Within ωB97M(2)//PBE0-D3(BJ), the gas-phase reaction PbCl4 → PbCl3 + Cl is found to have a bond dissociation enthalpy at 298 K of 256.4 kJ mol⁻¹.